Simulation summary

Calculations on a sheet of ZrNCl with PBEsol yield an electron affinity χ of 4.67 eV.
Calculations on a sheet of Hf3SSe3Te2 with optB88-vdW (remark: doubtful) yield an electron affinity χ of 4.93 eV.
With LDA, we obtain for a sheet of AsSbSeTe2 an electron affinity χ of 4.36 eV.
Calculations on a freestanding sheet of Al2O4Zn with PBEsol yield an electron affinity χ of 3.02 eV.
Calculations on a freestanding sheet of OSn (+3% uniaxial strain along a shortest lattice vector) with HSE06@PBE yield an electron affinity χ of 2.19 eV.
With SCAN, we obtain for a sheet of WMoSe4 an electron affinity χ of 3.85 eV.
Calculations on a freestanding sheet of Bi2SnTe4 with MS2 yield an electron affinity χ of 4.35 eV.
Calculations on a freestanding sheet of MgO with PBEsol yield an electron affinity χ of 1.67 eV.
With PBEsol, we obtain for a freestanding sheet of ordered BiSbSe0.5Te2.5 (+3% uniaxial strain along a shortest lattice vector) an electron affinity χ of 4.73 eV.
With PW91, we obtain for a freestanding sheet of ordered Sn0.5Ge0.5S0.5Se1.5 (remark: doubtful) an electron affinity χ of 5.75 eV.
With PBE, we obtain for a freestanding sheet of BiLaOS2 (+1.6% biaxial strain in its plane) an electron affinity χ of 4.43 eV.
With HSE06, we obtain for a freestanding sheet of Te2W an electron affinity χ of 3.46 eV.
With HSE06, we obtain for a freestanding sheet of ordered PbS0.5Se0.5 (+2% biaxial strain in its plane) (remark: doubtful) an electron affinity χ of 2.87 eV.
Calculations on a freestanding sheet of Cl6CrV (+1% uniaxial strain in its plane, at right angles to a shortest lattice vector, other dimensions held) with HSE06 (remark: doubtful: a control may not isolate what it is meant to, or may not be quite as described) yield an electron affinity χ of 4.96 eV.
Calculations on a freestanding sheet of ordered MoS1.5Se0.5 with PBEsol (remark: doubtful) yield an electron affinity χ of 3.84 eV.
Calculations on a freestanding sheet of As2S3 with HSE06 yield an electron affinity χ of 3.41 eV.